Simulation summary

HfNbTa6Si8 (space group Amm2)
functional: LDA
remark: doubtful: it includes the strain energy of another functional's geometry
energy of mixing from NbTa3Si4 and HfTa3Si4 in the Pmm2 structure: 0.389 meV/atom